Simulation summary

| compound | system | method | remark | EA [eV] |
|---|---|---|---|---|
| ordered GaTeCl0.5I0.5 | 2D sheet, +1.5% in-plane biaxial strain | PW91 | doubtful | 4.17 |
| ordered InTe0.5Se0.5 | 2D sheet | PW91 | doubtful | 4.20 |
| Sn3ZrS8 | 2D sheet, +1.2% in-plane biaxial strain | GGA-PBE | - | 6.08 |
| PbI2 | 2D sheet, +1% in-plane biaxial strain | PBE+D3(BJ) | - | 3.88 |
| GeSb2Te4 | 2D sheet, +4% uniaxial strain along the shortest lattice vector, other dimensions fixed | HSE06 hybrid DFT | doubtful: the step to a band edge, which was taken from another method's bands, may not hold here | 4.61 |
| HgPbBr4 | 2D sheet, lattice fixed to that of CdHgBr4 | GGA-PBEsol | - | 4.71 |
| ordered GeTe0.5Se0.5 | 2D sheet | r2SCAN meta-GGA | doubtful | 3.45 |
| Ti2Se3S | sheet, +4.5% biaxial strain in its plane | PBE+rVV10L | - | 5.68 |
| MoO2Br2 | 2D sheet, -0.5% in-plane biaxial strain | optB88-vdW | - | 5.99 |
| Sn3HfSe6S2 | 2D sheet, +0.75% in-plane biaxial strain | GGA-PBEsol | - | 5.87 |
| BiSbSTe2 | 2D sheet, +4.5% in-plane biaxial strain | r2SCAN meta-GGA | doubtful | 5.07 |
| GeS | 2D sheet | LAK | doubtful | 3.84 |
| W2SeTe3 | sheet, +1.5% uniaxial strain in its plane, at right angles to a shortest lattice vector | HSE06@PBE | doubtful | 3.18 |
| ZrSSe | sheet | DFT-LDA | - | 5.58 |
| GaBiTe3 | 2D sheet, lattice fixed to that of BiSbTe3 | DFT-LDA | doubtful | 4.52 |
| ordered SnS1.25Se0.75 | 2D sheet, +1.2% in-plane biaxial strain | GGA-PBEsol | doubtful | 5.25 |
| WS2 | 2D sheet, -0.5% in-plane biaxial strain | GGA-PBEsol | - | 3.69 |
| SnS2 | 2D sheet, +1.5% in-plane biaxial strain | HSE06@PBE | - | 5.11 |
| GeSe | 2D sheet | rev-vdW-DF2 | - | 3.58 |
| BiZnSbTe4 | 2D sheet | HSE06 hybrid DFT | - | 4.24 |
| InBiSe3 | 2D sheet, +0.75% in-plane biaxial strain | PBEsol+D3 | doubtful | 4.68 |
| ordered BiGaSe0.5TeS1.5 | 2D sheet | PBE+D4 | doubtful | 4.81 |
| AlSe | 2D sheet | HSE06@PBE | - | 3.20 |
| BiSb3S6 | 2D sheet, +1.6% in-plane biaxial strain | PW91 | - | 5.22 |